Computed values

Compound  Space group  Method  Remark  ΔH_mix relative to SrCaMg4Pt2 (Amm2) and SrYMg4Pt2 (Amm2) [meV per atom]
Pt4Mg8YCaSr2  #8  rev-vdW-DF2  doubtful: it includes the strain energy of another functional's geometry  0.191